Calculated properties

Formula	Method	Remark	ΔH_rxn at 298 K [kJ/mol]
the gas-phase ligand exchange MoO2F2 + BCl3 → MoO2ClF + BCl2F	CCSD(T)//ωB97X-D3(BJ)	not checked against measurements	-67.0